DFT results

We ran r2SCAN on Sc5Cu3 in P4/mmm, #123 and found that its resistivity–mean free path product along the worst axis is 23.0 ×10⁻¹⁶ Ω m².
When Ba2Sr3Ag2 in C2/m, #12 is calculated with r2SCAN, the resistivity–mean free path product along the worst axis is 44.0 ×10⁻¹⁶ Ω m² and the spin polarization of the current is -15 %.
We ran r2SCAN on Mg4Pd5Sn4 in R3m, #160 and found that its resistivity–mean free path product along the worst axis is 16.3 ×10⁻¹⁶ Ω m².
We ran r2SCAN on Sr2Mg6Sn3 in P-62m and found that its resistivity–mean free path product along the worst axis is 72.5 ×10⁻¹⁶ Ω m².
We ran r2SCAN on Hf2MoZn2 in Cmmm and found that its resistivity–mean free path product along the worst axis is 30.8 ×10⁻¹⁶ Ω m².
When ordered Ba1.5Sr1.5Ag2 in Amm2, #38 is calculated with r2SCAN, the resistivity–mean free path product along the worst axis is 41.9 ×10⁻¹⁶ Ω m².
When Pd3GeBi2 in Cmc21, #36 is calculated with r2SCAN, the resistivity–mean free path product along the worst axis is 37.0 ×10⁻¹⁶ Ω m².
We ran r2SCAN on Ni2GaP in P21/c and found that its resistivity–mean free path product along the worst axis is 20.3 ×10⁻¹⁶ Ω m².
We ran r2SCAN on YAu2Zn4 in Cmmm, #65 and found that its resistivity–mean free path product along the worst axis is 18.4 ×10⁻¹⁶ Ω m².
We ran r²SCAN+U on Sr3CaFe4O12 in Amm2, #38 and found that its resistivity–mean free path product along the worst axis is 33.2 ×10⁻¹⁶ Ω m² and its spin polarization of the current is 100 %.
We ran r2SCAN on Ba2Pd3P3 in Immm, #71 and found that its resistivity–mean free path product along the worst axis is 40.7 ×10⁻¹⁶ Ω m².
We ran r2SCAN on VNi15Al4 in P4/mmm, #123 and found that its resistivity–mean free path product along the worst axis is 50.9 ×10⁻¹⁶ Ω m² and its spin polarization of the current is 22 %.